We ran r²SCAN shifted to the HSE06 gap on CaReO4Cl·2H2O (space group Cmcm) and found that its n∞ is 1.77, its high-frequency dielectric constant is 3.15, its index of refraction n for 589 nm light is 1.81, its Δn (long-wavelength limit) is 0.013, its Δn(589 nm) is 0.013 and its νd is 33.

We ran r²SCAN+U on LiGd2FeO6 (space group R-3) and found that its volume is 10.6 Å³/atom.

When Mn3CuAl4 (space group Pmmm) is calculated with r²SCAN, the elastic constant C44 is 73.4 GPa, the elastic constant C55 is 107 GPa and the elastic constant C66 is 119 GPa.

We ran r²SCAN on AlMgNa2F7 weberite and found that its Mg-site Vzz is -0.85 ×10²¹ V/m², its quadrupole asymmetry parameter for magnesium is 0.07, its Mg quadrupolar coupling constant CQ (absolute value) is 4.10 MHz, its maximum magnesium nuclear quadrupole resonance (NQR) frequency is 1.23 MHz, its Al-site Vzz is 0.54 ×10²¹ V/m² and its quadrupole asymmetry parameter for aluminum is 0.41.

We ran r²SCAN on Pd2CaSr (space group P4/mmm) (remark: metallic, and in good metals electrons carry most of the heat) and found that its Pugh's ratio B/G is 2.64, its compressional wave velocity is 3.64 km/s, its S-wave velocity VS is 1.83 km/s, its vm is 2.05 km/s, its T_Debye is 213 K and its minimum lattice thermal conductivity κ_min is 0.49 W m-1 K-1.

We ran r²SCAN on SrMg2Pt2 (space group I4/mmm) and found that its per-atom electron population of the occupied Pt(5d) states is 9.5 and its occupied Pt 5d band center relative to the Fermi level is -3.07 eV.

When AlRu2La2 (space group Cmce) is calculated with r²SCAN, the shortest Ru–Al bond length is 2.54 Å and the shortest La–Ru bond length is 2.75 Å.

We ran r²SCAN+rVV10 shifted to the HSE06 gap on Ca2PbSe3 (space group Immm) and found that its n∞ is 2.73, its high-frequency dielectric constant is 7.43, its index of refraction n for 589 nm light is 3.10, its Δn (long-wavelength limit) is 0.296, its Δn(589 nm) is 0.713 and its photon energy at which the direct absorption coefficient reaches 1 μm⁻¹ is 2.54 eV.

We ran r²SCAN on the 119Sn Mössbauer spectrum of ScCoSn (space group P4/nmm) and found that its Sn isomer shift relative to CaSnO3 or SnO2 is 1.68 mm/s, its electric quadrupole splitting at the tin nucleus is 0.07 mm/s, its Sn-site Vzz is -0.77 ×10²¹ V/m² and its quadrupole asymmetry parameter for tin is 0.56.

We ran r²SCAN on InHf2P3O12 (space group R-3c) and found that its ab-plane effective electron mass is 2.6 mₑ and its me* along c is 4.2 mₑ.

We ran r²SCAN on RhCuCaF6 (space group P4_2nm) and found that its bandgap (r2SCAN, SOC not included) is 0.72 eV.

When AuVTi2C (space group P4/mmm) is calculated with r²SCAN, the volume is 14.0 Å³/atom.

When SnAg5Mg6 (space group Immm) is calculated with r²SCAN, the ωp is 6.12 eV, the root-mean-square Fermi velocity is 10.2 ×10⁵ m/s, the product of electrical resistivity ρ and carrier mean free path λ is 13.9 ×10⁻¹⁶ Ω m², the lowest plasma frequency ωp is 5.71 eV, the largest intraband plasma frequency is 6.78 eV and the resistivity–mean free path product along the best axis is 11.5 ×10⁻¹⁶ Ω m².

We ran r²SCAN on Al23B50 (space group P-1) and found that its average QTAIM atomic volume of Al is 4.1 Å^3 and its average QTAIM atomic volume of B is 10.6 Å^3.

We ran r²SCAN on PuNpSr2O6 (space group P2_1/c) and found that its Np spin moment magnitude (with SOC) is 2.43 Bohr magnetons, its Pu spin moment magnitude (with SOC) is 3.45 Bohr magnetons and its net μ_spin (SOC) is 6.71 μB per formula unit.

When SnIn4Ag15 (space group P4/mmm) is calculated with r²SCAN, the formation energy from the elements is -0.03 eV atom⁻¹.

When InZr4C3 (space group P6_3/mmc) is calculated with r²SCAN, the PDOS(EF) of zirconium 4d orbitals per eV per atom of Zr is 0.32, the PDOS(EF) of indium 5s orbitals per eV per atom of In is 0.033, the PDOS(EF) of indium 5p orbitals per eV per atom of In is 0.17 and the PDOS(EF) of carbon 2p orbitals per eV per atom of C is 0.037.

When Nb10C7 (space group C2/m) is calculated with r²SCAN, the intensity reflection coefficient at 450 nm is 52 %, the intensity reflection coefficient at 550 nm is 53 %, the intensity reflection coefficient at 633 nm is 52 % and the intensity reflection coefficient at 650 nm is 53 %.

We ran r²SCAN on MgIr2Ge (space group P4/mmm) and found that its lightness (L*) is 75, its a* value is 0.00, its b* is -1 and its C* is 1.

When Pt9Mn2Nb (space group P4/mmm) is calculated with r²SCAN, the Mn quadrupolar coupling constant CQ (absolute value) is 3.08 MHz and the maximum manganese nuclear quadrupole resonance (NQR) frequency is 0.923 MHz.

We ran r²SCAN on Ir2Mg2B (space group Cmmm) and found that its volume is 14.3 Å³/atom.

When MgMn5TiP6O24 (space group P1) is calculated with r²SCAN+U, the fully spin-polarised energy range at the top of the valence band is 0.70 eV and the opposite-spin conduction band edge above the CBM is 1.72 eV.

When CuYTeS (space group R-3m) is calculated with r²SCAN shifted to the HSE06 gap, the n∞ is 2.90, the high-frequency dielectric constant is 8.43, the index of refraction n for 589 nm light is 3.35, the Δn (long-wavelength limit) is 0.017, the Δn(589 nm) is 0.105 and the photon energy at which the direct absorption coefficient reaches 1 μm⁻¹ is 2.35 eV.

When KB21H18 (space group C2) is calculated with r²SCAN, the per-atom electron population of the occupied K(3p) states is 6.0, the band center ε_3p − E_VBM of occupied K states is -11.99 eV, the per-atom electron population of the occupied B(2p) states is 2.4, the band center ε_2p − E_VBM of occupied B states is -3.06 eV, the per-atom electron population of the occupied H(1s) states is 0.9 and the band center ε_1s − E_VBM of occupied H states is -2.48 eV.

When VTiRb2S4 (space group Fddd) is calculated with r²SCAN+rVV10, the hull distance is 90 meV/atom, the energy of cohesion is 4.43 eV atom⁻¹ and the density is 2.93 g cm⁻³.

When Y2MgCBi (space group P4/mmm) is calculated with r²SCAN, the PDOS(EF) of yttrium 4d orbitals per eV per atom of Y is 0.63, the PDOS(EF) of carbon 2p orbitals per eV per atom of C is 0.11, the PDOS(EF) of bismuth 6s orbitals per eV per atom of Bi is 0.020 and the PDOS(EF) of bismuth 6p orbitals per eV per atom of Bi is 0.064.

When LiPbRu2O8 (space group C2/m) is calculated with r²SCAN, the Li-site Vzz is -0.06 ×10²¹ V/m², the quadrupole asymmetry parameter for lithium is 0.46, the Li quadrupolar coupling constant CQ (absolute value) is 0.059 MHz, the maximum lithium nuclear quadrupole resonance (NQR) frequency is 0.031 MHz, the Pb-site Vzz is -13.2 ×10²¹ V/m² and the quadrupole asymmetry parameter for lead is 0.30.

We ran r²SCAN on CrAg2O5 (space group C2/c) and found that its elastic constant C11 is 108 GPa, its elastic constant C12 is 40.4 GPa, its elastic constant C13 is 70.3 GPa, its elastic constant C22 is 75.9 GPa, its elastic constant C23 is 45.1 GPa and its elastic constant C33 is 122 GPa.

When Ga2BiCaO6 (space group R3) is calculated with r²SCAN shifted to the HSE06 gap, the calculated optical absorption onset relative to Eg is 0.35 eV, the photon energy at which the direct absorption coefficient reaches 10 μm⁻¹ is 1.42 eV, the optical absorption coefficient for vertical transitions at a wavelength of 589 nm is 1.0 per μm and the limiting efficiency of a 0.5-micrometre-thick solar cell based on the direct absorption spectrum is 17.7 %.

When CuAcLaS4 (space group P2_1/m) is calculated with r²SCAN, the interband ε2 averaged over 800–2500 nm is 0.43.

We ran r²SCAN on Zn2MoO7Se (space group P2_1) and found that its Pugh's ratio B/G is 2.21, its compressional wave velocity is 4.08 km/s, its S-wave velocity VS is 2.17 km/s, its vm is 2.42 km/s, its T_Debye is 300 K and its minimum lattice thermal conductivity κ_min is 0.81 W m-1 K-1.

When PuRb2O2Br4 (space group C2/m) is calculated with r²SCAN+rVV10, the effective density of states at the valence band edge at 300 K is 4.8e+19 per cm³, the splitting between the top valence band and the next same-spin band is 0.24 eV and the absolute energy difference between the majority- and minority-spin VBMs is 0.33 eV.